Calculated properties

DFT-r2SCAN gives Pd$_{14}$ZrSc (P4/mmm, #123) a mean Bader charge (Sc) of 1.67 e, a mean Bader charge (Zr) of 1.84 e and a mean Bader charge (Pd) of -0.25 e.